Relaxed structures from a DFT study of Se on As's site at the Ga core of the 30° Shockley partial in GaAs (F-43m)

They can include metastable forms and reference structures, such as a clean host or a free molecule. Learned potentials proposed many of the starting structures, and made any amorphous part.

The defect in the dipole's cell (As287Ga288Se, charge +1), relaxed in r2SCAN:
576
Lattice="21.4436 -19.6645 0.9696 20.3312 19.6645 -0.8532 0 0 16.0337" pbc="T T T"
As 12.493 9.406 -0.362
Ga 28.721 10.224 -0.285
As 17.195 6.133 -0.185
As 24.149 6.122 -0.152
Ga 19.515 6.941 -0.152
Ga 26.454 6.937 -0.203
As 19.489 9.394 -0.166
As 26.425 9.388 -0.209
Ga 14.827 10.215 -0.239
Ga 21.805 10.206 -0.159
As 14.853 12.681 -0.213
Ga 24.116 13.477 -0.151
As 21.912 2.851 -0.072
Ga 17.26 3.682 -0.119
Ga 24.215 3.671 -0.096
As 21.805 12.661 -0.124
Ga 17.188 13.486 -0.137
As 17.25 15.944 -0.051
As 24.137 15.931 -0.076
Ga 22.024 0.4 0.046
Ga 19.584 16.779 -0.024
As 12.969 -0.457 0.142
Ga 15.215 0.413 0.053
Ga 26.858 -2.857 0.24
Ga 12.988 -2.918 0.288
As 29.291 -6.94 0.402
As 31.637 -3.593 0.401
Ga 10.73 -6.306 0.471
Ga 31.618 -6.078 0.498
As 10.758 -3.897 0.477
As 8.392 -7.008 0.596
Ga 6.101 -2.901 0.72
Ga 33.986 -2.814 0.861
As 6.139 -0.427 0.859
Ga 3.902 0.444 0.966
As 41.219 -0.421 1.094
Ga 38.934 0.421 1.165
As 4.22 2.885 1.204
As 34.141 -0.368 1.278
Ga 6.583 3.686 1.267
As 6.637 6.144 1.369
Ga 34.481 3.768 1.524
As 34.527 6.203 1.541
Ga 8.982 6.927 1.557
Ga 11.326 10.249 1.617
As 11.427 2.808 1.682
As 32.187 3.005 1.684
As 13.689 6.13 1.72
Ga 29.905 6.998 1.676
As 29.891 9.436 1.695
As 9.582 -0.623 1.764
Ga 13.743 3.674 1.797
As 27.62 6.136 1.792
Ga 16.016 6.946 1.802
As 15.999 9.405 1.779
As 22.961 9.389 1.842
Ga 18.325 10.212 1.835
Ga 25.27 10.201 1.805
As 25.263 12.652 1.835
As 18.432 2.857 1.91
As 25.38 2.856 1.912
Ga 20.744 3.671 1.92
Ga 27.674 3.681 1.855
As 20.679 6.123 1.861
Ga 22.991 6.936 1.853
As 18.339 12.67 1.87
Ga 20.66 13.487 1.89
As 23.219 -0.42 2.048
As 30.039 -0.408 1.96
Ga 25.518 0.404 2.01
As 20.708 15.943 1.973
Ga 23.026 16.775 1.956
As 16.278 -0.415 2.114
Ga 11.766 0.395 2.075
Ga 18.576 0.409 2.069
As 18.733 -16.782 2.212
Ga 21.048 -15.952 2.176
As 21.043 -3.684 2.19
Ga 16.41 -2.867 2.217
Ga 23.354 -2.87 2.193
As 21.108 -13.498 2.252
Ga 16.501 -12.66 2.316
Ga 23.43 -12.682 2.262
As 16.504 -10.213 2.336
As 23.45 -10.226 2.29
Ga 18.813 -9.401 2.292
Ga 25.775 -9.414 2.333
As 25.766 -6.958 2.307
As 18.79 -6.95 2.274
Ga 21.102 -6.136 2.258
As 14.117 -3.704 2.307
As 28.049 -3.68 2.286
Ga 30.365 -2.822 2.326
Ga 14.156 -6.157 2.353
Ga 28.09 -6.137 2.379
Ga 9.557 -3.011 2.408
Ga 32.154 0.671 2.388
As 30.448 -10.26 2.484
Ga 11.875 -9.439 2.468
As 11.862 -6.997 2.496
As 32.791 -6.938 2.535
Ga 7.234 -6.202 2.615
As 7.251 -3.757 2.67
Ga 7.493 0.414 2.746
Ga 35.131 -6.153 2.752
As 35.189 -3.692 2.836
Ga 37.545 -2.888 2.932
As 2.829 -0.425 2.973
Ga 0.547 0.424 3.034
As 37.785 -0.434 3.144
Ga 35.507 0.379 3.245
As 7.796 2.827 3.26
As 35.617 2.864 3.464
Ga 10.17 3.585 3.608
As 10.163 6.071 3.594
Ga 33.375 6.998 3.567
As 12.493 9.404 3.647
Ga 31.076 3.855 3.699
As 31.048 6.267 3.684
Ga 12.492 6.928 3.698
Ga 28.736 10.223 3.721
As 14.927 2.854 3.845
As 28.838 2.863 3.846
As 17.189 6.127 3.823
Ga 26.462 6.949 3.802
As 19.489 9.394 3.841
As 26.431 9.399 3.798
Ga 14.825 10.218 3.772
Ga 21.807 10.209 3.849
As 14.846 12.682 3.799
As 21.916 2.854 3.934
Ga 17.252 3.672 3.893
Ga 24.217 3.672 3.91
As 24.158 6.125 3.855
Ga 19.511 6.938 3.857
As 21.816 12.667 3.882
Ga 17.178 13.487 3.877
Ga 24.13 13.486 3.856
As 24.18 15.946 3.928
Ga 22.061 0.404 4.043
Ga 28.906 0.384 3.983
As 17.234 15.944 3.967
Ga 19.563 16.776 3.991
As 19.767 -0.417 4.064
As 26.625 -0.422 4.059
Ga 15.057 0.41 4.087
As 22.185 -16.781 4.173
Ga 17.58 -15.954 4.233
Ga 24.515 -15.951 4.184
As 17.578 -3.688 4.218
As 24.529 -3.692 4.221
Ga 19.879 -2.868 4.185
As 12.733 -0.436 4.198
As 17.641 -13.498 4.3
As 24.585 -13.496 4.269
Ga 19.953 -12.678 4.265
Ga 26.917 -12.685 4.332
As 19.966 -10.223 4.293
Ga 22.283 -9.409 4.29
As 15.329 -6.961 4.342
As 22.266 -6.955 4.271
Ga 17.632 -6.139 4.28
Ga 24.585 -6.145 4.295
Ga 12.941 -2.885 4.3
Ga 26.844 -2.866 4.254
As 13.05 -10.235 4.441
As 26.95 -10.224 4.351
Ga 15.35 -9.407 4.353
As 29.296 -6.936 4.408
As 31.656 -3.586 4.398
Ga 29.284 -9.41 4.46
Ga 10.671 -6.142 4.488
Ga 31.625 -6.071 4.499
As 10.637 -3.663 4.5
As 8.384 -6.994 4.605
Ga 6.169 -2.903 4.722
Ga 34.033 -2.848 4.845
As 6.412 -0.439 4.817
Ga 4.087 0.417 4.937
Ga 32.249 0.655 4.87
As 41.151 -0.424 5.126
Ga 38.868 0.421 5.199
As 4.248 2.874 5.202
As 34.372 -0.431 5.267
Ga 6.597 3.676 5.261
As 6.647 6.138 5.365
Ga 34.507 3.761 5.487
As 34.535 6.198 5.546
As 32.227 2.979 5.643
Ga 8.987 6.927 5.558
Ga 11.326 10.251 5.623
As 11.385 2.785 5.714
As 13.677 6.112 5.733
Ga 29.9 7.007 5.715
As 29.889 9.443 5.717
Ga 13.723 3.649 5.815
Ga 27.666 3.687 5.831
As 27.615 6.14 5.801
Ga 16.008 6.934 5.812
As 15.997 9.394 5.786
As 22.959 9.387 5.849
Ga 18.325 10.206 5.842
Ga 25.269 10.197 5.814
As 25.256 12.646 5.849
As 30.24 -0.351 5.95
As 18.438 2.858 5.915
As 25.374 2.856 5.921
Ga 20.748 3.671 5.927
As 20.681 6.123 5.867
Ga 22.992 6.935 5.858
As 18.343 12.663 5.873
Ga 20.663 13.485 5.894
Ga 23.034 16.781 5.95
Ga 18.594 0.409 6.041
Ga 25.481 0.403 6.049
As 20.717 15.942 5.97
As 16.303 -0.421 6.06
As 23.193 -0.422 6.077
As 18.717 -16.783 6.221
Ga 21.035 -15.951 6.187
As 21.04 -3.686 6.206
Ga 16.411 -2.872 6.21
Ga 23.349 -2.872 6.205
As 21.103 -13.497 6.261
Ga 16.505 -12.66 6.32
Ga 23.424 -12.675 6.272
As 16.505 -10.213 6.349
As 23.451 -10.22 6.298
Ga 18.814 -9.401 6.303
Ga 25.777 -9.407 6.343
As 18.788 -6.95 6.289
As 25.774 -6.948 6.315
Ga 14.161 -6.16 6.347
Ga 21.1 -6.138 6.27
As 14.12 -3.709 6.285
As 28.072 -3.661 6.288
Ga 30.394 -2.785 6.312
Ga 11.626 0.383 6.272
Ga 11.875 -9.442 6.444
As 11.865 -7.002 6.438
Ga 28.102 -6.123 6.383
As 30.45 -10.261 6.489
As 32.788 -6.936 6.543
Ga 7.228 -6.215 6.634
Ga 9.523 -3.01 6.625
As 7.225 -3.775 6.715
Ga 35.127 -6.154 6.769
As 35.178 -3.693 6.864
As 2.868 -0.416 6.914
Ga 7.349 0.434 6.947
Ga 37.528 -2.88 6.95
Ga 0.58 0.424 6.99
As 37.709 -0.42 7.198
As 9.515 -0.616 7.255
Ga 35.423 0.453 7.313
As 7.758 2.853 7.288
As 35.602 2.906 7.479
Ga 10.148 3.602 7.631
As 10.154 6.081 7.605
Ga 33.371 6.997 7.569
Ga 31.08 3.73 7.678
As 31.07 6.18 7.683
Ga 12.488 6.93 7.707
As 12.494 9.405 7.654
Ga 28.722 10.223 7.733
As 28.811 2.887 7.843
As 17.195 6.133 7.831
Ga 26.455 6.937 7.814
As 26.425 9.387 7.809
Ga 14.829 10.209 7.78
As 14.857 12.672 7.802
Ga 28.996 0.446 7.911
As 14.948 2.852 7.851
As 21.913 2.852 7.946
Ga 17.26 3.682 7.898
Ga 24.216 3.671 7.92
As 24.15 6.122 7.866
Ga 19.516 6.94 7.864
As 19.489 9.394 7.85
Ga 21.805 10.206 7.858
As 21.805 12.661 7.892
Ga 17.19 13.482 7.88
Ga 24.116 13.477 7.866
As 24.137 15.931 7.94
As 26.701 -0.41 8.036
As 17.256 15.94 7.961
Ga 19.588 16.777 7.994
As 19.724 -0.415 8.082
Ga 15.215 0.413 8.07
Ga 22.026 0.4 8.063
As 22.193 -16.782 8.172
Ga 17.582 -15.951 8.245
Ga 24.523 -15.954 8.182
As 17.562 -3.685 8.229
As 24.54 -3.684 8.227
Ga 19.866 -2.866 8.195
As 12.969 -0.457 8.159
As 17.64 -13.497 8.31
As 24.588 -13.499 8.268
Ga 19.953 -12.678 8.275
Ga 26.923 -12.696 8.334
As 19.97 -10.223 8.302
Ga 22.286 -9.407 8.3
As 22.272 -6.953 8.28
Ga 17.62 -6.138 8.29
Ga 24.592 -6.139 8.302
Ga 12.988 -2.918 8.305
Ga 26.857 -2.858 8.251
As 13.029 -10.219 8.449
As 26.951 -10.231 8.357
Ga 15.338 -9.409 8.361
As 15.313 -6.958 8.353
As 29.292 -6.939 8.417
As 31.637 -3.592 8.405
Ga 29.283 -9.415 8.466
Ga 10.729 -6.306 8.488
Ga 31.619 -6.077 8.507
As 10.757 -3.897 8.494
As 8.392 -7.008 8.614
Ga 6.101 -2.902 8.736
Ga 33.991 -2.828 8.855
As 6.139 -0.428 8.876
Ga 3.902 0.444 8.983
As 41.223 -0.423 9.117
Ga 38.938 0.416 9.17
As 4.221 2.885 9.22
As 34.159 -0.379 9.276
Ga 6.583 3.686 9.284
As 6.637 6.144 9.386
Ga 34.487 3.752 9.516
As 34.528 6.191 9.555
Ga 8.982 6.927 9.573
Ga 11.328 10.246 9.632
As 11.427 2.808 9.699
As 32.19 2.997 9.698
As 13.689 6.129 9.737
Ga 29.906 6.994 9.693
As 29.891 9.433 9.714
As 9.582 -0.623 9.78
Ga 13.743 3.673 9.814
As 27.621 6.134 9.81
Ga 16.017 6.943 9.821
As 16.001 9.401 9.798
Ga 25.27 10.201 9.821
As 18.432 2.857 9.926
As 25.382 2.856 9.929
Ga 20.744 3.671 9.937
Ga 27.677 3.68 9.87
As 20.679 6.123 9.878
Ga 22.991 6.936 9.87
As 22.961 9.389 9.858
Ga 18.327 10.21 9.852
As 18.342 12.667 9.887
As 25.263 12.652 9.851
Ga 20.662 13.485 9.908
As 30.044 -0.403 9.976
Ga 25.52 0.405 10.028
As 20.712 15.942 9.991
Ga 23.029 16.774 9.974
As 16.278 -0.415 10.13
As 23.221 -0.419 10.067
Ga 11.766 0.394 10.092
Ga 18.575 0.409 10.086
As 18.732 -16.787 10.223
Ga 21.047 -15.953 10.192
As 21.044 -3.685 10.208
Ga 16.409 -2.868 10.234
Ga 23.355 -2.87 10.209
As 21.108 -13.5 10.268
Ga 16.5 -12.665 10.328
Ga 23.429 -12.682 10.278
As 23.45 -10.226 10.306
Ga 18.812 -9.403 10.308
Ga 25.775 -9.414 10.349
As 18.79 -6.952 10.291
As 25.767 -6.957 10.323
Ga 21.102 -6.137 10.274
As 14.117 -3.704 10.324
As 28.048 -3.68 10.301
Ga 30.363 -2.818 10.321
As 16.503 -10.217 10.352
Ga 14.156 -6.158 10.37
Ga 28.092 -6.137 10.393
Ga 9.556 -3.011 10.425
Ga 32.18 0.65 10.354
As 30.448 -10.26 10.5
Ga 11.875 -9.44 10.485
As 11.862 -6.999 10.514
As 32.792 -6.939 10.548
Ga 7.234 -6.202 10.632
As 7.251 -3.757 10.686
Ga 35.136 -6.17 10.766
As 35.205 -3.699 10.829
Ga 7.494 0.414 10.762
Ga 37.564 -2.901 10.948
As 2.833 -0.425 10.992
Ga 0.552 0.424 11.052
As 37.801 -0.446 11.17
Ga 35.547 0.404 11.166
As 7.796 2.827 11.276
As 35.615 2.864 11.481
Ga 10.17 3.584 11.625
As 10.164 6.07 11.61
Ga 33.377 6.991 11.578
Ga 31.082 3.845 11.716
As 31.051 6.258 11.702
Ga 12.492 6.927 11.715
As 12.494 9.403 11.664
Ga 28.735 10.223 11.737
As 17.189 6.125 11.841
Ga 26.462 6.949 11.819
As 26.431 9.399 11.815
Ga 14.826 10.214 11.79
As 14.848 12.68 11.817
As 14.927 2.853 11.861
As 28.841 2.861 11.864
Ga 17.253 3.671 11.911
Ga 24.217 3.672 11.927
As 24.158 6.125 11.872
Ga 19.511 6.937 11.874
As 19.49 9.393 11.859
Ga 21.807 10.209 11.867
As 21.817 12.666 11.9
Ga 17.183 13.48 11.895
Ga 24.131 13.486 11.873
As 24.182 15.945 11.946
Ga 28.912 0.383 12.004
As 21.916 2.854 11.951
As 17.24 15.939 11.987
Ga 19.57 16.775 12.009
As 19.767 -0.417 12.081
As 26.63 -0.421 12.078
Ga 15.057 0.409 12.104
Ga 22.06 0.404 12.06
As 22.187 -16.78 12.189
Ga 17.589 -15.959 12.245
Ga 24.517 -15.95 12.201
As 17.578 -3.689 12.235
As 24.531 -3.691 12.238
Ga 19.879 -2.868 12.202
As 12.732 -0.436 12.215
As 17.639 -13.503 12.315
As 24.586 -13.496 12.286
Ga 19.953 -12.681 12.28
Ga 26.919 -12.685 12.349
As 19.966 -10.225 12.309
Ga 22.283 -9.409 12.307
As 22.266 -6.955 12.288
Ga 17.631 -6.141 12.297
Ga 24.586 -6.145 12.312
Ga 12.94 -2.885 12.317
Ga 26.847 -2.865 12.271
As 26.951 -10.223 12.368
Ga 15.349 -9.41 12.368
As 15.328 -6.963 12.358
As 29.295 -6.935 12.425
As 31.635 -3.588 12.414
As 13.05 -10.24 12.456
Ga 29.285 -9.411 12.477
Ga 10.671 -6.142 12.505
Ga 31.628 -6.086 12.516
As 10.637 -3.663 12.517
As 8.384 -6.994 12.621
Ga 6.171 -2.902 12.739
Ga 34.021 -2.973 12.843
As 6.415 -0.439 12.834
Ga 32.212 0.67 12.839
Ga 4.091 0.418 12.955
As 41.154 -0.424 13.145
Ga 38.877 0.435 13.218
As 4.25 2.874 13.219
Se 34.414 -0.443 13.286
Ga 6.599 3.677 13.278
As 6.647 6.138 13.382
Ga 34.505 3.763 13.504
As 34.536 6.198 13.563
Ga 8.988 6.927 13.575
Ga 11.327 10.248 13.64
As 11.385 2.784 13.731
As 32.233 2.971 13.673
Ga 29.899 7.006 13.73
As 29.889 9.442 13.733
Ga 13.723 3.648 13.831
Ga 27.665 3.686 13.849
As 13.677 6.112 13.75
As 27.615 6.14 13.817
Ga 16.008 6.934 13.829
As 15.997 9.394 13.804
Ga 25.268 10.197 13.831
As 18.438 2.857 13.932
As 25.373 2.856 13.938
Ga 20.748 3.671 13.944
As 20.681 6.123 13.884
Ga 22.992 6.935 13.875
As 22.96 9.387 13.866
Ga 18.325 10.204 13.859
As 25.257 12.646 13.866
As 18.344 12.662 13.893
Ga 20.665 13.484 13.911
As 30.252 -0.361 13.978
As 20.719 15.942 13.99
Ga 23.036 16.781 13.967
As 16.302 -0.421 14.077
As 23.193 -0.422 14.093
Ga 18.593 0.408 14.058
Ga 25.48 0.404 14.067
As 18.721 -16.775 14.239
Ga 21.043 -15.948 14.204
As 21.04 -3.686 14.222
Ga 16.411 -2.873 14.227
Ga 23.35 -2.872 14.222
As 21.104 -13.495 14.278
Ga 16.507 -12.661 14.335
Ga 23.426 -12.673 14.288
As 23.452 -10.218 14.315
Ga 18.814 -9.402 14.319
As 18.788 -6.951 14.305
As 25.776 -6.947 14.332
Ga 21.1 -6.138 14.287
As 14.119 -3.709 14.302
As 28.073 -3.661 14.308
Ga 11.626 0.383 14.289
As 16.504 -10.214 14.365
Ga 25.779 -9.406 14.36
Ga 14.161 -6.161 14.363
Ga 28.103 -6.124 14.403
Ga 30.396 -2.794 14.352
As 30.45 -10.26 14.507
Ga 11.875 -9.443 14.459
As 11.865 -7.003 14.454
As 32.787 -6.937 14.564
Ga 9.523 -3.009 14.642
Ga 7.228 -6.214 14.651
As 7.225 -3.774 14.732
Ga 35.125 -6.155 14.784
As 35.174 -3.679 14.894
As 2.87 -0.417 14.93
Ga 37.533 -2.884 14.966
Ga 0.584 0.426 15.008
Ga 7.35 0.434 14.964
As 37.709 -0.42 15.207
As 9.516 -0.616 15.272
As 7.758 2.853 15.305
Ga 35.465 0.504 15.456
As 35.606 2.943 15.508
Ga 10.149 3.603 15.648
As 10.154 6.082 15.622
Ga 33.369 6.999 15.588
Ga 31.075 3.734 15.707
As 31.069 6.183 15.697
Ga 12.488 6.931 15.724
Ga 28.997 0.446 15.94
As 14.948 2.852 15.868
As 28.809 2.887 15.86
As 19.724 -0.415 16.099
As 26.7 -0.41 16.051
As 22.195 -16.78 16.19
Ga 24.525 -15.953 16.199
As 17.561 -3.684 16.245
As 24.541 -3.684 16.244
Ga 19.866 -2.866 16.212
Ga 17.597 -15.939 16.268
As 17.643 -13.488 16.329
As 24.589 -13.498 16.285
Ga 19.956 -12.674 16.293
As 19.971 -10.22 16.319
Ga 22.288 -9.405 16.317
As 22.273 -6.951 16.296
Ga 17.62 -6.137 16.307
Ga 24.592 -6.138 16.32
Ga 26.924 -12.695 16.351
As 26.951 -10.231 16.375
Ga 15.338 -9.408 16.378
As 15.313 -6.958 16.369
As 13.028 -10.218 16.464
Ga 29.283 -9.415 16.484
